| compound | symmetry | case | method | remark | result |
|---|---|---|---|---|---|
| tantalum(III) nitride | P-62m, No. 189 | C interstitial migration, at rest C takes a site of N and pushes that atom out, at the highest saddle for diffusion along [001], C next to 1 N, host N displaced off the lattice sites | r²SCAN | - | shortest C-N interatomic distance 1.35 angstrom; d(C–V_N) with the vacancy at the nearest ideal N site 0.44 angstrom |
| alpha-aluminum(III) oxide | R-3c, No. 167 | Ca–La defect pair (Ca<sub>Al</sub>–La<sub>Al</sub>), charge 0, spin 1/2, about C1 symmetry, nucleus: O with 4 Al at 1.85 to 1.99 Å, 2.58 Å from the atom with the most spin | HSE | - | ¹⁷O principal hyperfine coupling constant (smallest in magnitude) 1.08 MHz; principal component of A(¹⁷O) with the second-largest magnitude 1.12 MHz; ¹⁷O A-tensor eigenvalue of largest magnitude -10.4 MHz; core contribution to the ¹⁷O Fermi contact term 2.96 MHz |
| HN(CH3)2 adsorbed on Al/Ru-terminated RuAl(110) | - | - | optB88-vdW//rev-vdW-DF2 | the same calculation in rev-vdW-DF2 missed its lab check | adsorption energy (negative values indicate binding) -1.30 eV; formation energy relative to CH<sub>4</sub>(g), NH<sub>3</sub>(g) and H<sub>2</sub>(g) 0.58 eV |
| VSi2 | P6222 | free-standing 0.97 nm diameter [2-1-10] nanowire, 27 atoms per repeat, as V9Si18 | r²SCAN | - | fraction of bulk bonds broken in the ideal cut (bond cutoff 2.99 Å) 24 %; share of atoms with fewer nearest neighbours than in the bulk (ideal cut) 74 % |
| amorphous SiO<sub>2</sub> with a surface OH density of 4.1 nm⁻² | - | reaction (O)2BCl* + H2O → (O)2B(OH)* + HCl (co-reactant's ligand exchange; following O-H* + BCl3 → O-BCl2* + HCl and then O-H* + O-BCl2* → (O)2BCl* + HCl; the grafted B is bonded to two O of the surface), 1.45 nm² cell | transition-state theory on HSE06-D3(BJ)//r2SCAN+rVV10 | r2SCAN+rVV10 missed its lab check on barriers; one patch of a glass that a learned potential made | lg(k/s⁻¹) for passage over the barrier from the adsorbed state at 300 °C 9.0; lg(k/s⁻¹) for passage over the barrier from the adsorbed state at 400 °C 9.5 |
| non-crystalline Y<sub>2</sub>O<sub>3</sub> | - | reaction Y-O + HCl → Y-Cl + H-O of one molecule with one Y-O bond, at one 2.32 Å bond picked for a low transition state, with the attacked Y bonded to 6 O, and the leaving O to 3 Y at angles of 96° and 131° to the bond | PBE0-D3(BJ) on r2SCAN+rVV10 geometries | a learned potential made the glass | computed zone-center band gap of the bare supercell before adding the molecule 5.98 eV |
| the reactant complex of the gas-phase ligand exchange Al(C2H5)(CH3)2 + Zn(C2H5)2 → Al(C2H5)2(CH3) + Zn(C2H5)(CH3) | - | singlet | ωB97X-D3(BJ) | - | S − S(separated reactants) at 298 K and 1 bar -193.5 J/(mol K); total Hirshfeld charge of the reactant 1 fragment -0.17 e |
| the gas-phase oxidative addition TaHCp2 + HCl → TaH2Cp2Cl | - | - | collision theory for hard spheres 5 Å across | not checked against measurements; no saddle was found, and the real rate may be far lower; needs a change of spin, so may be far slower; may be far slower at low pressure | upper-bound log10 k<sub>inf</sub> (singlet pathway, T = 100 °C, k<sub>inf</sub> in cm3 molecule-1 s-1) -9.4; upper-bound log10 k<sub>inf</sub> (singlet pathway, T = 200 °C, k<sub>inf</sub> in cm3 molecule-1 s-1) -9.4; upper-bound log10 k<sub>inf</sub> (singlet pathway, T = 300 °C, k<sub>inf</sub> in cm3 molecule-1 s-1) -9.3; upper-bound log10 k<sub>inf</sub> (singlet pathway, T = 400 °C, k<sub>inf</sub> in cm3 molecule-1 s-1) -9.3 |
| interstitial O near the Si(001)/Al<sub>2</sub>O<sub>3</sub> interface | - | 0.6 Å into the Si from interface 2, the lower (001) face of Si against Al2O3, bonded to 2 Si at charge 0, bonded to 2 Al at charge -2, Fermi level at the VBM of Si, against O2 molecules | r²SCAN | one site in one model; not converged with the cell's size; its depth differs with its charge; not checked against measurements | formation energy (q = -2) -1.62 eV |
| reaction RuCp2(g) + chd(g) → Ru(s) + C6H6(g) + 2 CpH(g) | - | chd: 1,3-cyclohexadiene | optB88-vdW//rev-vdW-DF2 | this method missed its lab check, putting depositions too far uphill | electronic energy of reaction -0.23 eV |
| hydroxylated monoclinic ZrO2(001), with 7.5 bridging OH per nm² | - | C atom (in C5H7O2; bonded to O and 2 C; one of 2 alike) of reacted acetylacetone (enol) (split into C5H7O2 (on Zr) and H (on O)), coverage 0.93 per nm² | r2SCAN+rVV10 | other products may be lower | r(C-O) 1.26 angstrom; smallest bonded C–C distance 1.41 angstrom; d<sub>max</sub>(C–C) 1.51 angstrom; height along the surface normal, measured from the adsorbate-free slab's topmost heavy atom 3.1 angstrom |
| a-InGaO (In:Ga = 1:5) | - | O atom (bonded to 2 Ga; 3.86 Å from the defect) at interstitial H (charge +1; as a hydroxyl; nearest metals Ga at 2.5 Å, Ga at 2.6 Å, In at 2.7 Å, Ga at 3.2 Å and Ga at 3.4 Å) | r²SCAN | such values missed their lab check; a learned potential made the glass; includes a lasting rearrangement of the glass | ¹⁷O quadrupolar coupling constant C_Q -7.47 MHz; quadrupole asymmetry parameter η 0.12 |
| dissociation of adsorbed CH<sub>3</sub>N(CH<sub>3</sub>)CH<sub>2</sub>C(CH<sub>2</sub>)O into adsorbed CH<sub>3</sub>N(CH<sub>3</sub>)CHC(CH<sub>2</sub>)O and H on Ni/Si-terminated NiSi(010) (b < a < c setting) | - | - | harmonic transition-state theory on optB88-vdW//rev-vdW-DF2 | the same calculation in rev-vdW-DF2 missed its lab check on barriers | decadic logarithm of the forward rate coefficient in s⁻¹ at 200 °C 8.8; decadic logarithm of the forward rate coefficient in s⁻¹ at 300 °C 9.9; decadic logarithm of the forward rate coefficient in s⁻¹ at 400 °C 10.6; log₁₀(k_−1/s⁻¹), reverse step, per site with θ = 1 for each reacting adsorbate, T = 300 °C 4.0 |
| a single Pt adatom on W(100) | - | - | transition-state theory on r2SCAN+rVV10 | this method missed its lab check on barriers; the slab's magnetism may be an artefact | hopping rate per path in the second easiest direction at 25 °C 0.0015 s⁻¹; hopping rate per path in the second easiest direction at 100 °C 1.6 s⁻¹; hopping rate per path in the second easiest direction at 250 °C 4300 s⁻¹; hopping rate per path in the second easiest direction at 400 °C 350000 s⁻¹ |
| gas-phase ion-pair formation e⁻ + SbMe2(tBu) → SbMe2⁻ + tBu⁺ + e⁻ | - | - | PBE0-D3(BJ)//ωB97X-D3(BJ) | not checked against measurements | thermochemical threshold at 0 K 8.00 eV |
| a-InGaZnO (In:Ga:Zn = 1:1:2) | - | O atom (bonded to 1 Ga and 2 Zn; 3.17 Å from the defect) at an O vacancy holding two H (charge 0; as two H on metals; the missing O was bonded to 1 Ga and 2 Zn; nearest metals Ga at 1.9 Å, Zn at 1.9 Å, Zn at 2.1 Å, Zn at 3.1 Å and Ga at 3.3 Å) | r²SCAN | such values missed their lab check; a learned potential made the glass | ¹⁷O quadrupolar coupling constant C_Q 4.71 MHz; quadrupole asymmetry parameter η 0.66 |